Simulation summary

HSE06 predicts that a N_O center in monoclinic HfO2 (P21/c) (charge 0, spin 1/2, on the O site with 3 Hf at a mean 2.08 Å, about C1 symmetry, nucleus: O with 3 Hf at 2.05 to 2.13 Å, 2.79 Å from the atom with the most spin) (remark: this charge is never the stable one) has a smallest-magnitude principal value of the ¹⁷O hyperfine tensor of -2.18 MHz, a ¹⁷O A-tensor eigenvalue of intermediate magnitude of -2.40 MHz, a largest-magnitude principal value of the ¹⁷O hyperfine tensor of -15.6 MHz and a core correction A_1c to the ¹⁷O Fermi-contact hyperfine coupling of 3.53 MHz. ωB97M-V/SMD//B3LYP-D4 gives the cleavage of the Si–Ge bond by aqueous F⁻ in the SiH2(OH)-GeH3 cluster model of SiGe (explicit solvation by 3 further H2O, 1 mol dm⁻³ etchant, by an associative mechanism) (remark: this method missed its lab check; the change with temperature is unreliable; rough, as its top isn't a saddle; ωB97M-V's barriers for Ge and SiGe are far above those from measured etch rates) a Gibbs energy of activation at 80 °C taken as the largest increase from the reactants or any preceding minimum of 57.1 kJ/mol and a log10 k (Eyring, per bond, k in s⁻¹, 80 °C, 1 M etchant) of 4.4.